Simulation summary

Ti3AlN4 (space group P3m1), neutral interstitial lithium atom (Li_i), 32-atom simulation cell / PBE / N(E) within ~0.4 eV of EF 0.505 states/eV per atom
zinc-blende GaP (space group F-43m), (110) surface, 17.3 Å film / PBEsol / electron affinity χ 4.34 eV [measured: electron affinity 3.45 eV (single crystal, (110) face, cleaved surface, approximate preliminary value, photoemission)]
SnSiC2 (space group P3m1), neutral H interstitial, 32-atom cell / PBEsol / largest displacement magnitude among host-lattice atoms 0.205 angstrom
YSc2In2N5 (space group Imm2), (010) surface, 6.9 Å film / PW91 / electron affinity χ 3.08 eV
tungsten trioxide (space group P2_1/c) / PBEsol / lattice parameter c 7.682 angstrom / ∠(a, c) of the conventional cell 90.33 °
ordered Hf0.8Zr0.2S2, two-dimensional crystal / HSE06 / calculated largest Eg near the Fermi energy 1.970 eV / calculated ε(lowest unoccupied) − ε(highest occupied) 1.970 eV
Mn2SSe (space group R-3m), Cl substituting for Se, 1 in 7 / PBEsol / substitution energy E_sub -0.06 eV
hafnium silicate (space group Pmn2_1), (100) surface, slab thickness = 8.9 Å / PBE / calculated VBM–CBM gap 3.09 eV [measured: bulk HfSiO4 (amorphous): band gap 6.0 eV]